1. HfNiSi2 in Pmn2_1, (100) face, 7.7 Å film: PET-OMat-S (machine-learned potential) γ_surf 1.33 J m⁻²
2. LaNi2Si in R-3m, (11-20) face, 8.0 Å film: DFT (LDA) γ_surf 1.76 J m⁻²
3. Nb2As3P in Cm, (010) face, 5.0 Å film: DFT-PBEsol γ_surf 1.82 J m⁻²
4. orthorhombic Ag3Sn, (100) face, 7.2 Å film: MACE-MPA-0 (machine-learned potential) γ_surf 0.57 J m⁻²
5. CoNi2Cu in P4mm, (110) surface, 7.1 Å film: DFT (LDA) (remark: doubtful: it includes the strain energy of another functional's geometry) γ_surf 3.06 J m⁻²
6. Si3C2Ge in P3m1, (11-20) face, 4.9 Å film: DFT-PBEsol γ_surf 1.11 J m⁻²
7. GaTaO4 in Pmc2_1, (010) face, 10.0 Å film: DFT-PBE γ_surf 0.31 J m⁻²
8. HfSiO4 in Cmmm, (010) face, 6.6 Å film: rSCAN (remark: doubtful: it includes the strain energy of another functional's geometry) γ_surf 1.20 J m⁻²
9. rock-salt NbC in Fm-3m, (001) face, 6.7 Å film: SevenNet-l3i5 (machine-learned potential) γ_surf 1.75 J m⁻² [experimental value: NbC (Fm-3m): mean surface energy = 2.35 J/m²]
10. LiC6 in P6/mmm, (10-10) face, 11.2 Å film: DFT-PBEsol γ_surf 4.07 J m⁻²
11. WIrO4 in Cmmm, (100) surface, 9.8 Å film: DFT-r2SCAN (remark: doubtful: it includes the strain energy of another functional's geometry) γ_surf 2.04 J m⁻²
12. Ta3V2C5 in Immm, (001) face, 15.3 Å film: PET-MAD-S 1.6 (machine-learned potential) γ_surf 3.66 J m⁻²
13. AlInN2 in R3m, (11-20) face, 6.6 Å film: CHGNet 0.3.0 (machine-learned potential) γ_surf 0.87 J m⁻²
14. MnP-type NiSi in Pnma, (100) face, 10.4 Å film: DFT (LDA) (remark: doubtful: it includes the strain energy of another functional's geometry) γ_surf 2.57 J m⁻²
15. Fe2PtPd in Pmmm, (110) face, 4.3 Å film: SevenNet-0 (machine-learned potential) γ_surf 1.25 J m⁻²
16. PdAu2 in I4/mmm, (001) face, 5.9 Å film: PET-MAD-S 1.6 (machine-learned potential) γ_surf 1.06 J m⁻²
17. Pd2SiGe in Pmc2_1, (010) face, 18.5 Å film: SevenNet-0 (machine-learned potential) γ_surf 1.18 J m⁻²
18. GeSb2Te4 in R-3m, (10-11) face, 11.0 Å film: DFT-PBEsol γ_surf 0.36 J m⁻²
19. Al2O3 in Pbcn, (100) face, 10.6 Å film: DFT-r2SCAN (remark: doubtful: it includes the strain energy of another functional's geometry) γ_surf 1.54 J m⁻² [experimental value: Al2O3 (phase not stated): mean surface energy = 0.905 J/m² (polycrystal)]
20. Fe2S3 in R-3c, (0001) surface, 6.9 Å film: PET-MAD-S 1.6 (machine-learned potential) γ_surf 1.48 J m⁻²
21. SrGaSiH in P3m1, (11-20) face, 4.2 Å film: rSCAN (remark: doubtful: it includes the strain energy of another functional's geometry) γ_surf 0.86 J m⁻²
22. Cs2InAlBr4Cl2 in I4/mmm, (100) face, 15.8 Å film: WC (remark: doubtful: it includes the strain energy of another functional's geometry) γ_surf 0.16 J m⁻²
23. Zr2Rh in I4/mcm, (101) surface, 4.2 Å film: MACE-MPA-0 (machine-learned potential) γ_surf 1.66 J m⁻²
24. PdCo2 in P6_3/mmc, (10-10) face, 14.5 Å film: DFT-PBE γ_surf 1.85 J m⁻²